First-principles data

compound & case & theory & remark & result \\
\hline
reaction Ru(acac)(CO)2* → Ru(acac)(CO)* + CO* on Ru(10-11) & acac: acetylacetonate & optB88-vdW//rev-vdW-DF2 & the same calculation in rev-vdW-DF2 missed its lab check; only an estimate, as no saddle converged & activation barrier from the adsorbed reactant 0.06 eV \\
elementary step MoBr₄* + * → MoBr₃* + Br* on Mo(110) & - & RPBE//rev-vdW-DF2 & the path may rise further; it probably has a faster way to split; only an estimate, as no saddle converged; a reactant or product has no intact minimum; further bonds break past the saddle & activation barrier from the adsorbed reactant 0.00 eV; energy of the transition state relative to the gas-phase reactant -4.07 eV \\
reaction CO* → C* + O* on Rh(111) precovered with 4.0 CHC per nm² & periodic surface cell of 1.01 square nanometres & r2SCAN+rVV10//rev-vdW-DF2 & the same calculation in rev-vdW-DF2 missed its lab check on clean surfaces' barriers; the surface itself rearranges; the barrier may be too high, as the path starts above the reactants' lowest state; the layer rearranges into a higher form than its reference, and a lower one may exist; the slab's lower magnetic state isn't used & activation barrier from the adsorbed reactant 3.68 eV \\